Calculated properties

Task: estimate the a hydrogen-like model (on r2SCAN+rVV10's band mass) result for C incorporated on the Sb sublattice (C_Sb) in Ga4Sb2SeSn (I-42m) (remark: a hydrogen-like estimate).
Answer: energy of the defect's acceptor level (E_VBM = 0) 0.02 eV and deepest defect transition level, from the nearer of the VBM and CBM 0.02 eV

Q: What does r2SCAN, against HSE06's band edges give for Sb incorporated on the Se sublattice (Sb_Se) in Cu2MgSSe3Si (Cm)?
A: The energy of the defect's acceptor level (E_VBM = 0) is 1.27 eV and the deepest defect transition level, from the nearer of the VBM and CBM is 0.95 eV.